Simulation summary

| Formula | Case | Theory | Remark | Result |
|---|---|---|---|---|
| polar Pca2₁ ZrO2 containing Sr on 3.12% of cation sites together with compensating O-site vacancies on 1.56% of O sites | (001) film at +2% biaxial strain, one quasi-random Zr31SrO63 cell, lowest unconstrained path found for polarization reversal in 32 formula units | DFT (PBEsol) | not checked against measurements; the path passes a structure below both polar states; its saddle is one of uniform reversal | switching barrier 17.1 meV per formula unit |
| polar orthorhombic (Pca21) ZrO2 with Si on 6.25% of the cation sites, with the dopants filling adjacent cation planes in turn, normal to the polar phase's c axis | stress-free, Zr30Si2O64 cell, uniform polarization reversal with oxygen crossing the cation planes, through Pbcm | DFT (r2SCAN) | not checked against measurements | switching barrier 162.8 meV per formula unit; energy of the reversed state relative to the start, with the dopants left in place 0.0 meV per formula unit; spontaneous polarization (half the charge switched along c) 74.6 μC/cm² |
| wurtzite AlN with Y on 16.7% of the cation sites, with the dopants filling adjacent basal planes in turn | stress-free, Al40Y8N48 cell, lowest unconstrained path found for polarization reversal in 48 formula units | DFT-LDA | not checked against measurements | switching barrier 54.4 meV per formula unit |
| wurtzite Al0.75Sc0.25N containing 16.7 at.% yttrium relative to total cations | (0001) film at +1% biaxial strain, one quasi-random Al28Sc12Y8N48 cell, lowest unconstrained path found for polarization reversal in 48 formula units | DFT (r2SCAN) | not checked against measurements | switching barrier 41.8 meV per formula unit |
| polar orthorhombic HfO2 (space group Pca2_1) with 12.5% of the cations replaced by Ta and 6.25% of the anions replaced by N | stress-free, one quasi-random Hf28Ta4O60N4 cell, uniform polarization reversal with the polar and spacer layers swapping roles | DFT (PBEsol) | not checked against measurements | switching barrier 97.0 meV per formula unit; energy of the reversed state relative to the start, with the dopants left in place 41.1 meV per formula unit; spontaneous polarization (half the charge switched along c) 57.1 μC/cm² |
| wurtzite GaN containing 8.33 at.% boron relative to total cations | (0001) film at -2% biaxial strain, one quasi-random Ga44B4N48 cell, lowest unconstrained path found for polarization reversal in 48 formula units | DFT-LDA | not checked against measurements | switching barrier 130.2 meV per formula unit |
| wurtzite AlN containing 41.7 at.% scandium relative to total cations | (0001) film at +2% biaxial strain, one quasi-random Al28Sc20N48 cell, uniform polarization reversal through the layered hexagonal structure | DFT-LDA | not checked against measurements | switching barrier 16.7 meV per formula unit; energy of the reversed state relative to the start, with the dopants left in place -1.3 meV per formula unit |
| wurtzite Al0.75Sc0.25N with La on 16.7% of the cation sites | (0001) film at +1% biaxial strain, one quasi-random Al28Sc12La8N48 cell, uniform polarization reversal through the layered hexagonal structure | HSE06 on r2SCAN+rVV10 geometries | not checked against measurements | switching barrier 262.8 meV per formula unit |
| polar orthorhombic (Pca21) Hf0.5Zr0.5O2 with Ti on 6.25% of the cation sites | stress-free, one quasi-random Hf15Zr15Ti2O64 cell, uniform polarization reversal with the polar and spacer layers swapping roles | r2SCAN+rVV10 | not checked against measurements; another path to the same state is lower | switching barrier 74.8 meV per formula unit |
| wurtzite AlN containing 8.33 at.% scandium relative to total cations | (0001) film at -2% biaxial strain, one quasi-random Al44Sc4N48 cell, uniform polarization reversal through the layered hexagonal structure | r2SCAN+rVV10 | not checked against measurements | switching barrier 548.7 meV per formula unit; energy of the reversed state relative to the start, with the dopants left in place 0.0 meV per formula unit |
| hexagonal wurtzite AlN with a cation-site Be fraction of 4.17% and an anion-site O fraction of 4.17% | stress-free, one quasi-random Al46Be2N46O2 cell, lowest unconstrained path found for polarization reversal in 48 formula units | DFT-LDA | not checked against measurements | switching barrier 92.8 meV per formula unit |
| polar orthorhombic (Pca2_1) Hf0.5Zr0.5O2, Al on 6.25% of cation sites, compensating O vacancies on 1.56% of O sites, uncompensated O vacancies on 1.56% of O sites | stress-free, one quasi-random Hf15Zr15Al2O62 cell, uniform polarization reversal through the tetragonal structure | HSE06 on r2SCAN+rVV10 geometries | not checked against measurements; the tetragonal structure is distorted | switching barrier 60.0 meV per formula unit |
| polar Pca2₁ Hf0.5Zr0.5O2 containing Y on 6.25% of cation sites together with compensating O-site vacancies on 1.56% of O sites | stress-free, one quasi-random Hf15Zr15Y2O63 cell, uniform polarization reversal through the tetragonal structure | DFT (PBEsol) | not checked against measurements | switching barrier 43.9 meV per formula unit; energy of the reversed state relative to the start, with the dopants left in place 14.9 meV per formula unit; spontaneous polarization (half the charge switched along c) 49.4 μC/cm² |
| polar Pca2₁ Hf0.5Zr0.5O2 containing Co on 6.25% of cation sites together with compensating O-site vacancies on 3.12% of O sites | stress-free, one quasi-random Hf15Zr15Co2O62 cell, uniform polarization reversal with the polar and spacer layers swapping roles | DFT (PBEsol) | not checked against measurements | switching barrier 46.6 meV per formula unit; energy of the reversed state relative to the start, with the dopants left in place 34.5 meV per formula unit |
| polar orthorhombic (Pca21) ZrO2 with Ni on 9.38% of the cation sites and compensating vacancies on 4.69% of the O sites | stress-free, one quasi-random Zr29Ni3O61 cell, lowest unconstrained path found for polarization reversal in 32 formula units | DFT (r2SCAN) | not checked against measurements; its saddle is one of uniform reversal | switching barrier 16.4 meV per formula unit |
| polar orthorhombic (Pca21) ZrO2 with Y on 6.25% of the cation sites and compensating vacancies on 1.56% of the O sites | (001) film at -1% biaxial strain, one quasi-random Zr30Y2O63 cell, uniform polarization reversal through the tetragonal structure | DFT (PBEsol) | not checked against measurements | switching barrier 30.3 meV per formula unit; energy of the reversed state relative to the start, with the dopants left in place 14.0 meV per formula unit; spontaneous polarization (half the charge switched along c) 51.5 μC/cm² |